First-principles data

At the BLYP level, Fe substituting for Mn (site 1 of 2) in WMn2 (space group P63/mmc) (1 in 24) shows a density of states within about 0.4 eV of the Fermi level of 1.232 states/eV per atom.
At the HSE06 level, Pb_Y (site 1 of 2) in cubic Y₂O₃ (1 in 16) shows a substitution energy of 7.99 eV.
According to r2SCAN+D3(BJ), a nanosheet of Ga₂TeSe (space group #62) (1 layer) has a mean electron effective mass of 0.20 electron masses.
According to PBEsol, the (100) surface of W-Mo compound WMo₁₀ (space group #12) (4.8 Å film) has a work function of 4.28 eV.
At the LDA level, hexagonal Ho₂O₃ (remark: not the ground state) shows a net magnetic moment of 1.60 μB per atom.
At the PET-MAD-S 1.6 (machine-learned potential) level, PbGe₃Sn₈S₈Te₂Se₂ (space group #8) shows a highest zone-centre vibration of the computed cell of 242.3 cm⁻¹.
According to N12, the Ta-V-Pt-Ni compound TaVPt₄Ni₂ (space group #21) has a density of states within about 0.4 eV of the Fermi level of 0.770 states/eV per atom, a spin polarisation near the Fermi level of 7.58 % and a largest spin moment on one atom of 0.397 μB.
According to SevenNet-0+D3(BJ) (machine-learned potential), neutral v_K in potassium lead oxide (K₂Pb₂O₃) (space group #199) (28-atom cell, from the pure elements) has a formation energy of 2.71 eV.
According to N12, a nanosheet of calcium tin sulfide (CaSn₂S₅) (space group #59) (2 layers) has a hole mass (harmonic mean over directions) of 0.761 m_e.
At the PBE0 level, neutral Ga_Al (site 1 of 4) in Al₄Ga₂P₃As₃ (space group #25) (24-atom cell) shows a theoretical widest gap near the Fermi level of 2.596 eV and a theoretical gap between filled and empty levels of 2.596 eV.
According to r2SCAN+SOC, neutral Va_Zn in V-Pd-Zn compound VPd₉Zn₂ (space group #123) (48-atom cell) has a density of states within about 0.4 eV of the Fermi level of 0.880 states/eV per atom.
At the r2SCAN+D3(BJ) level, the (110) surface of Al2CS (space group I-42d) (7.1 Å film) (remark: doubtful: it includes the strain energy of another functional's geometry) shows a surface energy of 1.79 J/m².
According to MACE-MPA-0 (machine-learned potential), neutral Cᵢ in iron rhodium sulfide (FeRh₂S₄) (space group #141) (28-atom cell, from the pure elements) has a formation energy of 2.66 eV.
According to r2SCAN, the Hf-Ti-Ir-Ga compound HfTiIr₄Ga₂ (space group #65) has a density of states within about 0.4 eV of the Fermi level of 0.236 states/eV per atom, a shear modulus (Hill average) of 108.6 GPa, a Young's modulus (Hill average) of 283.8 GPa, an energy of mixing from TiIr2Ga and HfIr2Ga in the I4/mmm structure of 8.727 meV/atom, a Poisson's ratio (Hill average) of 0.306 and a longitudinal speed of sound in a polycrystal of 4.967 km/s.
At the r2SCAN+SOC level, the (10-10) surface of La-Cu-In compound LaCuIn (space group #189) (6.4 Å film) (remark: doubtful: it includes the strain energy of another functional's geometry) shows a surface energy of 1.14 J/m².
According to WC, the La-Y-Co compound LaYCo₂ (space group #38) has a theoretical band gap of 0.00 eV.
At the HSE03 level, a neutral Cd vacancy in MgCd3Zn2O6 (space group R3) (24-atom cell) shows a theoretical widest gap near the Fermi level of 0.678 eV, a theoretical gap between filled and empty levels of 0.045 eV, a net spin moment of the cell of 2 μB and a largest spin moment on one atom of 0.632 μB.
At the r2SCAN level, Ni2PtAg5 (space group Cmmm) shows a bulk modulus of 134 GPa.
According to HSE06, a neutral H interstitial in Hf2GeSiO8 (space group Cmmm) (24-atom cell) has a theoretical widest gap near the Fermi level of 2.974 eV and a theoretical gap between filled and empty levels of 0.000 eV.
According to mBEEF, the (100) surface of CaFeC (space group P4/nmm) (12.0 Å film) has a theoretical band gap of 0.00 eV.
At the r2SCAN level, neutral v_Zn (site 2 of 2) in magnesium mercury zinc sulfide (MgHgZnS₃) (space group #156) (48-atom cell) (remark: doubtful: the moment doesn't fit the electron count, so bands are partly filled on this k-mesh) shows a theoretical widest gap near the Fermi level of 1.286 eV and a theoretical gap between filled and empty levels of 0.000 eV.
According to PBEsol, the (110) surface of Heusler TiPd2Al (space group Fm-3m) (6.6 Å film) has a work function of 4.27 eV.
According to mBEEF, Cl substituting for S in LiYbS2 (space group R-3m) (1 in 14) (remark: doubtful: it includes the strain energy of another functional's geometry) has a substitution energy of 0.92 eV.
According to PBEsol, the (110) surface of Ru-Co-Cu compound RuCoCu₂ (space group #123) (7.1 Å film) has a work function of 4.79 eV.
According to LDA, Br_Se (site 1 of 3) in lanthanum copper tin selenide (La₃CuSnSe₇) (space group #173) (1 in 14) (remark: doubtful: the moment doesn't fit the electron count, so bands are partly filled on this k-mesh) has a net spin moment of the cell of 0.667 μB and a largest spin moment on one atom of 0.217 μB.
According to r2SCAN, the (001) surface of calcium silver gallium nitride (Ca₂AgGaN) (space group #11) (22.1 Å film) has a theoretical band gap of 0.00 eV.
According to rVV10, In substituting for V in Hf2VTe6 (space group P-1) (1 in 4) has a density of states within about 0.4 eV of the Fermi level of 0.468 states/eV per atom, a spin polarisation near the Fermi level of 38.49 %, a net spin moment of the cell of 4.678 μB and a largest spin moment on one atom of 1.648 μB.
At the PBEsol level, the (100) surface of tantalum gallium carbide (Ta₄Ga₂C) (space group #55) (10.8 Å film) shows a surface energy of 2.71 J/m².
At the HSE06 level, a (10-11)-oriented film of zirconium oxide (Zr₃O₂) (about 12 Å thick, with Sn for the outermost Zr) (remark: doubtful: this k-mesh is coarse for a metal) shows a work function of 3.65 eV.
At the r2SCAN level, neutral v_Hf (site 1 of 6) in TiHf₆C₅N₂ (space group #8) (42-atom cell) shows a mean outward shift of the defect site's first shell of neighbours of 0.127 Å and a largest shift of a host atom of 0.142 Å.
According to TM, the (100) Ru₂BaBP surface (space group #107) (8.0 Å film) has a density of states within about 0.2 eV of the Fermi level of 0.484 states/eV per atom.
At the r2SCAN+SOC level, a neutral Bi-on-Ga antisite (5-fold site) in Sr2Pt4Ga3Bi (space group C222) (30-atom cell, from the pure elements) (remark: doubtful: it includes the strain energy of another functional's geometry) shows a formation energy of 1.18 eV.